First-principles data

rutile tin(IV) oxide (+1% equibiaxial strain in (001)) was studied in rigid-ion Morse (force field), where its ΔE vs. the undeformed cell equals 2.993 meV/atom and its average in-plane stress (σxx + σyy)/2 (tensile > 0) equals 3.946 GPa.
Within MACE-MPA-0 (machine-learned potential), W3Ta2N5 [No. 8] (-1.5% equibiaxial strain in (010)) is found to have a ΔE vs. the undeformed cell of 9.310 meV/atom and an average in-plane stress (σxx + σyy)/2 (tensile > 0) of -9.888 GPa.